## amorphous In-Ga-Zn oxide (In:Ga:Zn = 2:3:1), O atom (bonded to 2 In, 1 Ga and 1 Zn; 3.13 Å from the defect) at an O vacancy (charge +2; the missing O was bonded to 1 In and 2 Ga; nearest metals Ga at 1.9 Å, In at 2.0 Å, Ga at 2.2 Å, In at 2.9 Å and Ga at 3.6 Å)
LAK on r²SCAN geometries results
remark: such values missed their lab check; a learned potential made the glass; includes a lasting rearrangement of the glass
quadrupole coupling C_Q of ¹⁷O: 2.83 MHz

## amorphous In-Ga-Zn-O (In:Ga:Zn = 2:1:2), O atom (bonded to 2 In and 1 Ga; 3.44 Å from the defect) at interstitial H (charge -1; as H on metal; nearest metals Zn at 1.6 Å, Ga at 1.8 Å, In at 2.8 Å, In at 3.1 Å and In at 3.3 Å)
HSE06 on r²SCAN geometries results
remark: such values missed their lab check; a learned potential made the glass; usually not the lowest form at this charge
quadrupole coupling C_Q of ¹⁷O: 6.06 MHz

## amorphous InGaO_x (In/Ga = 1/1), O atom (bonded to 3 In at 2.02 to 2.22 Å), defect-free, quenched sample 5
r2SCAN meta-GGA results
remark: such values missed their lab check; a learned potential made the glass
quadrupole coupling C_Q of ¹⁷O: 3.30 MHz
field-gradient asymmetry η: 0.78

## amorphous In-Ga-Zn-O (In:Ga:Zn = 5:1:3), O atom (bonded to 2 In, 1 Ga and 1 Zn; 2.47 Å from the defect) at an O vacancy with one H 3.0 Å away (charge -1; as H on metal; the missing O was bonded to 1 Ga and 2 Zn; the metals nearest to the vacant site are Ga at 1.6 Å, Zn at 1.7 Å, Zn at 2.0 Å, Zn at 3.0 Å and Zn at 3.2 Å)
HSE06 on r²SCAN geometries results
remark: such values missed their lab check; a learned potential made the glass; it may ionize in a larger cell; metals trap two of the electrons, and in HSE06 such forms are almost never as stable as charge +1
quadrupole coupling C_Q of ¹⁷O: -3.01 MHz

## amorphous In-Ga-Zn-O (In:Ga:Zn = 3:2:1), O atom (bonded to 4 In at 2.09 to 2.30 Å), defect-free, quenched sample 8
r2SCAN meta-GGA results
remark: such values missed their lab check; a learned potential made the glass
quadrupole coupling C_Q of ¹⁷O: 2.83 MHz
field-gradient asymmetry η: 0.51

## amorphous In-Ga-Zn oxide (In:Ga:Zn = 4:2:3), O atom (bonded to 1 In and 2 Ga; 2.74 Å from the defect) at an O vacancy with one H 2.2 Å away (charge -1; as H on metal; the missing O was bonded to 2 In and 2 Ga; the metals nearest to the vacant site are In at 1.5 Å, Zn at 1.7 Å, In at 2.3 Å, Ga at 2.8 Å and Ga at 3.7 Å)
r2SCAN meta-GGA results
remark: such values missed their lab check; a learned potential made the glass; metals trap two of the electrons, and in HSE06 such forms are almost never as stable as charge +1
quadrupole coupling C_Q of ¹⁷O: 5.28 MHz
field-gradient asymmetry η: 0.43

## amorphous InGaO_x (In/Ga = 1/5), O atom (bonded to 1 In and 2 Ga; 1.59 Å from the defect) at an O vacancy (charge +2; the missing O was bonded to 3 Ga; nearest metals Ga at 1.8 Å, Ga at 2.3 Å, Ga at 2.4 Å, Ga at 2.5 Å and In at 3.5 Å)
LAK on r²SCAN geometries results
remark: such values missed their lab check; a learned potential made the glass
quadrupole coupling C_Q of ¹⁷O: 4.29 MHz

## amorphous In-Ga-Zn-O (In:Ga:Zn = 1:1:4), O atom (bonded to 1 In and 3 Zn; 3.07 Å from the defect) at an O vacancy with one H 3.0 Å away (charge -1; as H on metal; the missing O was bonded to 1 In and 2 Zn; the metals nearest to the vacant site are In at 1.5 Å, Zn at 1.7 Å, Zn at 2.6 Å, Ga at 3.1 Å and Zn at 3.1 Å)
r2SCAN meta-GGA results
remark: such values missed their lab check; a learned potential made the glass; metals trap two of the electrons, and in HSE06 such forms are almost never as stable as charge +1
quadrupole coupling C_Q of ¹⁷O: 3.51 MHz
field-gradient asymmetry η: 0.56

## amorphous GaZnO_x (Ga/Zn = 1/1), O atom (bonded to 2 Ga and 1 Zn; 3.47 Å from the defect) at interstitial H (charge +1; as a hydroxyl; nearest metals Zn at 2.5 Å, Ga at 2.5 Å, Ga at 2.5 Å, Ga at 2.6 Å and Zn at 2.8 Å)
LAK on r²SCAN geometries results
remark: such values missed their lab check; a learned potential made the glass; includes a lasting rearrangement of the glass
quadrupole coupling C_Q of ¹⁷O: 5.11 MHz

## amorphous GaZnO_x (Ga/Zn = 1/2), O atom (bonded to 1 Ga and 2 Zn; 2.42 Å from the defect) at interstitial H (charge +1; as a hydroxyl; nearest metals Zn at 2.4 Å, Zn at 2.5 Å, Zn at 2.6 Å, Zn at 3.2 Å and Zn at 3.2 Å)
r2SCAN meta-GGA results
remark: such values missed their lab check; a learned potential made the glass
quadrupole coupling C_Q of ¹⁷O: -5.48 MHz
field-gradient asymmetry η: 0.85

## amorphous GaZnO_x (Ga/Zn = 2/1), O atom (bonded to 2 Ga and 1 Zn; 3.58 Å from the defect) at an O vacancy (charge 0; the missing O was bonded to 2 Ga and 1 Zn; nearest metals Ga at 1.5 Å, Ga at 1.6 Å, Zn at 3.3 Å, Ga at 3.3 Å and Ga at 3.5 Å)
r2SCAN meta-GGA results
remark: such values missed their lab check; a learned potential made the glass
quadrupole coupling C_Q of ¹⁷O: 5.63 MHz
field-gradient asymmetry η: 0.79

## amorphous In-Ga-Zn-O (In:Ga:Zn = 1:3:6), O atom (bonded to 1 In, 1 Ga and 2 Zn at 1.88 to 2.14 Å), defect-free, quenched sample 5
HSE06 on r²SCAN geometries results
remark: such values missed their lab check; a learned potential made the glass
quadrupole coupling C_Q of ¹⁷O: -3.18 MHz

## amorphous InZnO_x (In/Zn = 5/1), O atom (bonded to 2 In and 1 Zn; to 3 In and 1 Zn without the defect; 3.49 Å from the defect) at an O vacancy (charge 0; the missing O was bonded to 3 In and 1 Zn; nearest metals In at 2.1 Å, Zn at 2.1 Å, In at 2.1 Å, In at 2.4 Å and In at 3.8 Å)
LAK on r²SCAN geometries results
remark: such values missed their lab check; a learned potential made the glass; it may ionize in a larger cell
quadrupole coupling C_Q of ¹⁷O: 3.10 MHz

## amorphous In-Ga-Zn oxide (In:Ga:Zn = 1:4:1), O atom (bonded to 1 In and 2 Ga; 3.43 Å from the defect) at an O vacancy (charge +2; the missing O was bonded to 1 In, 2 Ga and 1 Zn; nearest metals Ga at 1.9 Å, Zn at 2.2 Å, In at 2.3 Å, Ga at 2.4 Å and Ga at 3.5 Å)
r2SCAN meta-GGA results
remark: such values missed their lab check; a learned potential made the glass; includes a lasting rearrangement of the glass
quadrupole coupling C_Q of ¹⁷O: 5.28 MHz
field-gradient asymmetry η: 0.65

## amorphous In-Ga-Zn-O (In:Ga:Zn = 2:1:3), O atom (bonded to 1 In and 3 Zn at 1.90 to 2.19 Å), defect-free, quenched sample 7
r2SCAN meta-GGA results
remark: such values missed their lab check; a learned potential made the glass
quadrupole coupling C_Q of ¹⁷O: -2.48 MHz
field-gradient asymmetry η: 0.22

## amorphous Ga2O3, O atom (bonded to 3 Ga; 2.93 Å from the defect) at an O vacancy (charge 0; the missing O was bonded to 3 Ga; nearest metals Ga at 1.4 Å, Ga at 1.6 Å, Ga at 2.3 Å, Ga at 3.1 Å and Ga at 3.6 Å)
r2SCAN meta-GGA results
remark: such values missed their lab check; a learned potential made the glass
quadrupole coupling C_Q of ¹⁷O: 6.38 MHz
field-gradient asymmetry η: 0.64

## amorphous In-Zn oxide (In:Zn = 1:3), O atom (bonded to 1 In and 2 Zn; to 2 In and 2 Zn without the defect; 1.66 Å from the defect) at interstitial H (charge +1; as a hydroxyl; nearest metals Zn at 2.3 Å, Zn at 2.5 Å, In at 2.8 Å, In at 2.8 Å and In at 3.0 Å)
r2SCAN meta-GGA results
remark: such values missed their lab check; a learned potential made the glass; includes a lasting rearrangement of the glass
quadrupole coupling C_Q of ¹⁷O: 3.79 MHz
field-gradient asymmetry η: 0.50

## amorphous GaZnO_x (Ga/Zn = 5/1), O atom (bonded to 2 Ga and 1 Zn at 1.81 to 2.27 Å), defect-free, quenched sample 6
HSE06 on r²SCAN geometries results
remark: such values missed their lab check; a learned potential made the glass; the sign means little, as η is near 1
quadrupole coupling C_Q of ¹⁷O: -3.89 MHz

## amorphous In-Ga oxide (In:Ga = 1:2), O atom (bonded to 3 In at 2.02 to 2.12 Å), defect-free, quenched sample 3
HSE06 on r²SCAN geometries results
remark: such values missed their lab check; a learned potential made the glass
quadrupole coupling C_Q of ¹⁷O: 5.99 MHz

## amorphous In-Ga-Zn-O (In:Ga:Zn = 3:1:1), O atom (bonded to 3 In at 2.01 to 2.19 Å), defect-free, quenched sample 8
HSE06 on r²SCAN geometries results
remark: such values missed their lab check; a learned potential made the glass
quadrupole coupling C_Q of ¹⁷O: 6.57 MHz

## amorphous In-Ga oxide (In:Ga = 2:1), O atom (bonded to 3 In; 3.74 Å from the defect) at interstitial H (charge +1; as a hydroxyl; nearest metals In at 2.3 Å, Ga at 2.4 Å, Ga at 2.7 Å, In at 3.0 Å and In at 3.2 Å)
r2SCAN meta-GGA results
remark: such values missed their lab check; a learned potential made the glass
quadrupole coupling C_Q of ¹⁷O: 4.87 MHz
field-gradient asymmetry η: 0.15

## amorphous In-Ga-Zn-O (In:Ga:Zn = 10:1:1), O atom (bonded to 2 In and 1 Zn; 3.41 Å from the defect) at interstitial H (charge +1; as a hydroxyl; nearest metals In at 2.6 Å, Ga at 2.7 Å, In at 2.7 Å, In at 3.3 Å and In at 3.4 Å)
LAK on r²SCAN geometries results
remark: such values missed their lab check; a learned potential made the glass; includes a lasting rearrangement of the glass
quadrupole coupling C_Q of ¹⁷O: 4.54 MHz

## amorphous In-Ga-Zn-O (In:Ga:Zn = 5:1:6), O atom (bonded to 3 In and 1 Ga; 3.90 Å from the defect) at an O vacancy with one H 2.4 Å away (charge -1; as H on metal; the missing O was bonded to 1 In and 2 Zn; the metals nearest to the vacant site are Zn at 1.5 Å, Zn at 1.6 Å, In at 2.4 Å, Zn at 2.8 Å and Zn at 2.9 Å)
r2SCAN meta-GGA results
remark: such values missed their lab check; a learned potential made the glass; it may ionize in a larger cell; metals trap two of the electrons, and in HSE06 such forms are almost never as stable as charge +1; the sign means little, as η is near 1
quadrupole coupling C_Q of ¹⁷O: 2.10 MHz
field-gradient asymmetry η: 0.94

## low-density non-crystalline InGaZnO4 (mass density 5.24 g/cm³), O atom (bonded to 1 In, 1 Ga and 1 Zn; 3.71 Å from the defect) at an O vacancy with one H 2.3 Å away (charge +1; as H on metal; the missing O was bonded to 1 In, 1 Ga and 1 Zn; the metals nearest to the vacant site are In at 2.1 Å, Zn at 2.4 Å, Ga at 3.3 Å, In at 3.5 Å and Zn at 3.7 Å)
LAK on r²SCAN geometries results
remark: such values missed their lab check; a learned potential made the glass; includes a lasting rearrangement of the glass
quadrupole coupling C_Q of ¹⁷O: 5.20 MHz